Simulation summary

With vdW-DF-cx, we obtain for MnFeGe (space group Pnma) a total magnetic moment per atom of 1.61 μB/atom.

With DFT-r2SCAN, we obtain for the Sc-Ir-Co compound Sc3Ir2Co (space group Cmmm) a total magnetic moment per atom of 0.05 μB/atom.

With DFT (LDA), we obtain for NbMn2S6 (niobium manganese sulfide) (space group C2/m) a total magnetic moment per atom of 0.55 μB/atom.

With DFT-r2SCAN, we obtain for the Mn-Cr-Co compound Mn3Cr5Co (space group Imm2) (remark: doubtful) a total magnetic moment per atom of 0.94 μB/atom.

With DFT-r2SCAN, we obtain for the Mg-Er compound MgEr2 (space group I4/mmm) a total magnetic moment per atom of 2.27 μB/atom.

With PBEsol+SOC, we obtain for Cr2PdTe6 (space group P-31m) a total magnetic moment per atom of 0.58 μB/atom.

Calculations on the (100) face of dittmarite-type KH2NiPO5 (8.3 Å film) with DFT-HSE06 yield a total magnetic moment per atom of 0.20 μB/atom.

With DFT (LDA), we obtain for the (110) face of Ti-V-Ru-Sn compound TiVRuSn (space group F-43m) (8.9 Å film) a total magnetic moment per atom of 0.58 μB/atom.